DFT results

With r²SCAN+rVV10, we obtain for La₂SiO₅(010) (P2₁/c) with a BaSiO₃(001) (P2₁2₁2₁) overlayer a work of separation of 0.922 J/m², a shortest distance across of 2.41 Å and an interface dipole of -0.990 eV. With r²SCAN+rVV10, we obtain for Zn₃P₂(001) (P4₂/nmc) with a ScAs(100) (Fm-3m) overlayer a shortest distance across of 2.44 Å and an interface dipole of 1.11 eV. Calculations on Sb3Ti on amorphous Al2O3 with r²SCAN with HSE06 band edges (remark: a learned potential made the glass; doubtful) yield a hole barrier of 3.81 eV. With r²SCAN+rVV10, we obtain for WB(001) (I4₁/amd) with a MoB(001) (I4₁/amd) overlayer a work of separation of 6.15 J/m², a shortest distance across of 1.87 Å and a contact potential of 0.0205 eV. Calculations on monolayer CH stacked on monolayer WSe₂ with r²SCAN+rVV10 with HSE06 band edges yield an electron barrier from the lower sheet into the upper of 2.44 eV. With DFT (r2SCAN), we obtain for Ca₆N₃ClF₂ (P-3m1) a volume of 16 Å³/atom. Calculations on NbN(10-12) (P-6m2) with a Rh(100) (Fm-3m) overlayer with r²SCAN+rVV10 yield a work of separation of 5.28 J/m², a shortest distance across of 2.40 Å and a contact potential of 1.15 eV. Calculations on Ir₂P(111) (Fm-3m) with a Na(111) (Im-3m) overlayer with r²SCAN+rVV10 yield a work of separation of 1.60 J/m², a shortest distance across of 2.83 Å and a contact potential of -2.39 eV. Calculations on Pd₂Si(0001) (P-62m)/CeO₂(111) (Fm-3m) with r²SCAN+rVV10 with HSE06 band edges (remark: this method failed a lab check: a barrier's change between two metals on one substrate) yield an electron barrier of 0.746 eV and a hole barrier of 2.73 eV. Calculations on Au(110) (Fm-3m) with a Zr₅Te₄(110) (I4/m) overlayer, lattice match 4 with r²SCAN+rVV10 yield a work of separation of 1.57 J/m², a shortest distance across of 2.69 Å and a contact potential of -1.51 eV. With r²SCAN+rVV10 with HSE06 band edges, we obtain for Nb₄AlC₃(0001) (P6₃/mmc)/MoS₂(0001) (P6₃/mmc) (remark: this method failed a lab check: a barrier's change between two metals on one substrate) an electron barrier of 0.576 eV and a hole barrier of 0.870 eV. Calculations on Mg₂NF(001) (I4₁/amd) with a NiO(100) (Fm-3m) overlayer with r²SCAN+rVV10 yield a work of separation of 2.29 J/m², a shortest distance across of 2.02 Å and an interface dipole of 0.682 eV. With r²SCAN+rVV10 with HSE06 band edges, we obtain for BaMg₂P₂(0001) (P-3m1) with a PbTiO₃(110) (Pm-3m) overlayer a valence offset (film less substrate) of -1.81 eV and a conduction offset (film less substrate) of -0.859 eV. Calculations on NiAl(110)/YAlO₃(100) with r²SCAN+rVV10 with HSE06 band edges yield an electron barrier of 3.13 eV. With r²SCAN+rVV10 with HSE06 band edges, we obtain for WSe₂(0001) (P6₃/mmc) with a SrAgP(0001) (P6₃/mmc) overlayer a valence offset (film less substrate) of 1.17 eV and a conduction offset (film less substrate) of 0.702 eV. Calculations on Pm-3m KTaO3(110) on F-43m YPtSb(110) with r²SCAN+rVV10 with HSE06 band edges yield a valence offset (film less substrate) of -3.84 eV and a conduction offset (film less substrate) of -1.05 eV.